Calculated properties

amorphous multicomponent oxide with In, Ga and Zn cations in a mole ratio of 3:1:2, Zn atom (bonded to 4 O; 3.20 Å from the defect) at interstitial H (charge -1; as a hydroxyl; nearest metals Ga at 2.5 Å, In at 2.8 Å, Zn at 2.8 Å, Zn at 3.2 Å and Ga at 3.3 Å) / HSE06 on r²SCAN geometries (remark: such values missed their lab check; a learned potential made the glass; it may ionize in a larger cell; metals trap two of the electrons, and in HSE06 such forms are almost never as stable as charge +1) / ⁶⁷Zn quadrupole coupling constant (C_Q): 11.9 MHz
amorphous indium gallium oxide with an atomic In:Ga ratio of 1:2, In atom (bonded to 6 O; 2.52 Å from the defect) at interstitial H (charge +1; as a hydroxyl; nearest metals Ga at 2.3 Å, In at 2.5 Å, In at 2.5 Å, Ga at 2.7 Å and Ga at 2.9 Å) / r2SCAN (remark: not checked against measurements; a learned potential made the glass; without the cell's charged background, about 0.2 eV higher per unit of positive charge; with the core hole its sign may differ) / initial-state ΔBE(In 1s) vs. the In mean in the defect-free film: 0.07 eV / defect-induced initial-state shift in the In 1s binding energy of the same atom: 0.18 eV
amorphous InGaZnO4 of low density (5.24 g/cm³), In atom (bonded to 5 O; 3.43 Å from the defect) at interstitial H (charge +1; as a hydroxyl; nearest metals In at 2.4 Å, In at 2.6 Å, Ga at 2.9 Å, Ga at 3.0 Å and Zn at 3.2 Å) / LAK on r²SCAN geometries (remark: such values missed their lab check, which had only other elements; a learned potential made the glass) / ¹¹⁵In NQCC (C_Q): -132 MHz
Al<sub>5</sub>Mo (space group No. 167), anti-site disordering, LRO parameter 0.74, ordered = 1, random = 0, no phonons, orientation-averaged / r²SCAN + Kubo-Greenwood on PBEsol geometries (remark: not checked against measurements) / ρ<sub>0</sub>: 227 uOhm cm